* mitrofanovite Pt3Te4, N_Te defect (site 2 of 2), 1 in every 16 substituted: DFT (r2SCAN) a-axis lattice constant 3.954 Å, unit-cell parameter c 37.23 Å, average of the 3 shortest interatomic distances from the doping site 2.026 Å, volumetric strain based on volume per atom -1.992 %
* Ba2IrCu (R3m), Au substituting for Cu, 1 in 7: DFT (r2SCAN) substitution energy E_sub -0.70 eV